## (1 0 1)-oriented CuNiMg4 surface (P4/mcc), slab thickness = 4.0 Å
GGA-PBEsol results
surface energy γ: 1.07 J m-2

## Au5Zn2Al2 (C2/m), (110) surface, 8.2 Å film
TM results
remark: doubtful: it includes the strain energy of another functional's geometry
surface energy γ: 1.36 J m-2

## (1 0 0)-oriented CoRuLaB2 surface (I-4m2), slab thickness = 9.4 Å
MACE-MPA-0 (machine-learned potential) results
surface energy γ: 1.81 J m-2

## LiTl (Pm-3m), (110) surface, 12.1 Å film
MACE-MPA-0 (machine-learned potential) results
surface energy γ: 0.45 J m-2

## Mg2Pb3S3Se2 (R-3m), (11-20) surface, 6.0 Å film
r²SCAN results
surface energy γ: 0.58 J m-2

## (1 0 0)-oriented Pd4Pt4Fe surface (I4/mmm), slab thickness = 8.2 Å
MACE-MPA-0 (machine-learned potential) results
surface energy γ: 1.89 J m-2

## AcZnPO (P4/nmm), (100) surface, 14.3 Å film
HISS results
remark: doubtful: it includes the strain energy of another functional's geometry
surface energy γ: 0.95 J m-2

## (0 1 0)-oriented BiCuBaSe3 surface (P21/m), slab thickness = 6.2 Å
N12 results
remark: doubtful: it includes the strain energy of another functional's geometry
surface energy γ: 0.42 J m-2

## (1 0 0)-oriented NiTiGe2 surface (P4/nmm), slab thickness = 5.5 Å
r²SCAN results
remark: doubtful: it includes the strain energy of another functional's geometry
surface energy γ: 1.79 J m-2

## (11-20)-oriented ZnCuLa2Si2 surface (P-6m2), slab thickness = 6.2 Å
r²SCAN results
surface energy γ: 1.36 J m-2

## (0 1 0)-oriented OsK2Cs2O4 surface (C2/m), slab thickness = 9.6 Å
GGA-PBEsol results
surface energy γ: 0.46 J m-2

## Hf3Si (I4/mmm), (100) surface, 8.2 Å film
r²SCAN results
surface energy γ: 1.77 J m-2

## (11-20)-oriented RuNb2 surface (P-3m1), slab thickness = 9.0 Å
PET-OMAD-S (machine-learned potential) results
surface energy γ: 2.40 J m-2

## (0 1 0)-oriented MgTe2 surface (Pnnm), slab thickness = 7.0 Å
GGA-PBEsol results
surface energy γ: 0.32 J m-2

## LaFeSi2 (Cmcm), (100) surface, 10.3 Å film
BEEF-vdW results
remark: doubtful: it includes the strain energy of another functional's geometry
surface energy γ: 1.68 J m-2

## (1 0 0)-oriented LaSrGe4 surface (I-4m2), slab thickness = 11.2 Å
HSE results
remark: doubtful: it includes the strain energy of another functional's geometry
surface energy γ: 0.81 J m-2

## (0 1 0)-oriented Zn3MgS4 surface (Cm), slab thickness = 7.7 Å
r²SCAN+D3(BJ) results
remark: doubtful: it includes the strain energy of another functional's geometry
surface energy γ: 0.65 J m-2

## Ca5Pd4Ag (P4/mmm), (101) surface, 13.7 Å film
r²SCAN+SOC results
remark: doubtful: it includes the strain energy of another functional's geometry
surface energy γ: 1.18 J m-2

## (1 0 0)-oriented NiIrCaP2 surface (I-4m2), slab thickness = 5.9 Å
r²SCAN+rVV10 results
surface energy γ: 1.31 J m-2

## (0 0 1)-oriented BiIn4 surface (C2/m), slab thickness = 5.5 Å
GGA-PBEsol results
surface energy γ: 0.41 J m-2

## AcAt3 (P63/m), (0001) surface, 12.3 Å film
HSE results
surface energy γ: 0.22 J m-2

## (10-10)-oriented NbTa2C3 surface (P-3m1), slab thickness = 5.4 Å
PET-OMAD-S (machine-learned potential) results
surface energy γ: 3.65 J m-2

## (0 0 1)-oriented NiLaGe2 surface (Pnma), slab thickness = 15.7 Å
DFT-LDA results
remark: doubtful: it includes the strain energy of another functional's geometry
surface energy γ: 1.41 J m-2

## (1 1 0)-oriented In4MgCa3 surface (P4/mmm), slab thickness = 7.9 Å
HSEsol results
remark: doubtful: it includes the strain energy of another functional's geometry
surface energy γ: 0.69 J m-2

## Nb4Pt (Fmmm), (100) surface, 5.2 Å film
r²SCAN results
surface energy γ: 2.50 J m-2

## (11-20)-oriented SnPbO3 surface (R-3c), slab thickness = 8.7 Å
HSE results
surface energy γ: 1.08 J m-2

## Sc2FeAl4Ge2 (I4/mmm), (101) surface, 7.8 Å film
rev-vdW-DF2 results
surface energy γ: 1.66 J m-2

## (1 0 0)-oriented Ni4Pd surface (C2/m), slab thickness = 10.8 Å
PBEsol+SOC results
surface energy γ: 2.28 J m-2

## (0001)-oriented CoMgO3 surface (R-3), slab thickness = 9.0 Å
HSE results
remark: doubtful: it includes the strain energy of another functional's geometry
surface energy γ: 0.77 J m-2

## (1 0 0)-oriented ScYTe surface (P4/nmm), slab thickness = 12.6 Å
r²SCAN+SOC results
remark: doubtful: it includes the strain energy of another functional's geometry
surface energy γ: 0.90 J m-2

## La3BiS2 (P-3m1), (11-20) surface, 6.4 Å film
r²SCAN+SOC results
remark: doubtful: it includes the strain energy of another functional's geometry
surface energy γ: 0.94 J m-2

## (11-20)-oriented Pd3Pt surface (P-6m2), slab thickness = 5.5 Å
EAM (force field) results
surface energy γ: 1.99 J m-2